{"formula": "Mn2NiSe4", "sg": "Fd-3m", "case": "+1.5% uniaxial deformation along [001]", "xc": "PBE", "remark": "doubtful", "theoretical E_gap [eV]": 0.00}
{"formula": "Mg2SSe", "sg": "P3m1", "xc": "PBEsol", "theoretical direct gap E_g,dir [eV]": 2.616}